[r2SCAN+rVV10] Ti-doped orthorhombic Pbcn HfO2 with 6.25% of cation sites doped, clamped to the polar phase's (001) plane at -2% biaxial strain, in its own lowest orientation, one quasi-random Hf30Ti2O64 cell: cell volume per cation = 35.76 Å3, σ_∥ (mean in-plane stress, tensile positive) = -2.0 GPa
[r2SCAN+rVV10] ZrO2 in the polar orthorhombic Pca2_1 structure with La replacing 6.25% and Si replacing 3.12% of the cations, charge-balanced by vacancies on 1.56% of the O sites, stress-free, one quasi-random Zr29La2SiO63 cell: cell volume per cation = 34.59 Å3, average polar distortion amplitude per anion, measured from the fluorite positions = 0.223 angstrom
[r2SCAN+rVV10] antipolar Pbca-HfO2 with 6.25% of the host cations replaced by bismuth and 1.56% of the oxygen sites left vacant to compensate, stress-free, one quasi-random Hf30Bi2O63 cell: cell volume per cation = 33.38 Å3
[r2SCAN+rVV10] lutetium-doped wurtzite AlN (16.7% of cation sites), (0001) film at -3% biaxial strain, one quasi-random Al40Lu8N48 cell: cell volume per cation = 21.65 Å3, axial ratio c/a = 1.661, average internal parameter u = 0.3757, σ_∥ (mean in-plane stress, tensile positive) = -12.4 GPa